{"compound": "CdBaAsF", "space_group": "P4/nmm", "system": "+1.5% uniaxial strain parallel to [001]", "method": "GW (G0W0@HSE06)", "calculated minimum direct energy gap [eV]": 2.017}
{"compound": "C₃₂H₃₀O₈S₂", "space_group": "P-1", "method": "HSE06+D3(BJ)", "calculated minimum direct energy gap [eV]": 1.235, "direction-averaged hole mass mh (harmonic mean) [mₑ]": 5.639}
{"compound": "C₇H₅Bi", "space_group": "Pc", "method": "LDA", "calculated minimum direct energy gap [eV]": 1.409}
{"compound": "C4H12I4N2", "space_group": "P-1", "system": "at 6 GPa", "method": "DD-r2SCANH", "calculated minimum direct energy gap [eV]": 3.087}
{"compound": "TaLaO₄", "space_group": "I4₁/a", "system": "at p = 10 GPa", "method": "r2SCAN", "calculated minimum direct energy gap [eV]": 5.234}
{"compound": "Ge2S3Se", "space_group": "Cm", "method": "HLE17", "calculated minimum direct energy gap [eV]": 2.130}
{"compound": "Ga₂B₂P₃Sb", "space_group": "R3m", "method": "HSE06", "calculated minimum direct energy gap [eV]": 1.307}
{"compound": "C₂H₅N₃O₃", "space_group": "Cc", "method": "DD-PBE0", "calculated minimum direct energy gap [eV]": 6.768}
{"compound": "PdTeO₃", "space_group": "P2₁/m", "system": "+2% (001) biaxial strain, out-of-plane dimension fixed", "method": "r2SCAN+rVV10", "calculated minimum direct energy gap [eV]": 1.176}
{"compound": "BaCF", "space_group": "C2/m", "system": "strained +1.5% in shear between [100] and [010]", "method": "r2SCANh", "calculated minimum direct energy gap [eV]": 4.516}
{"compound": "ordered RhPSe₀.₇₅S₀.₂₅", "space_group": "R3", "method": "evGW0@PBEsol", "calculated minimum direct energy gap [eV]": 2.172}
{"compound": "HfCl₂", "space_group": "Fmm2", "method": "AK13", "calculated minimum direct energy gap [eV]": 1.970}